First-principles data

Q: What does DFT-PBE give for the neutral Pd_{Si} defect in palladium silicide (Pd₂Si) (Pnma) (24-atom cell)?
A: The density of states within about 0.4 eV of the Fermi level is 0.309 states/eV per atom.

Task: estimate the optB86b-vdW result for Pb substituting for Sc in Sc2PCl3 (P4/mmm) (1 in 8) (remark: doubtful).
Answer: density of states within about 0.4 eV of the Fermi level 0.327 states/eV per atom

Q: What does PBE+D3(BJ) give for a neutral Cu interstitial in NbWS3Te (P3m1) (24-atom cell) (remark: doubtful)?
A: The density of states within about 0.4 eV of the Fermi level is 0.487 states/eV per atom.

Task: estimate the DFT-PBE result for the O_{N} defect (site 1 of 3) in Ti₄AlN₅ (R-3m) (6.67% O).
Answer: density of states within about 0.4 eV of the Fermi level 0.340 states/eV per atom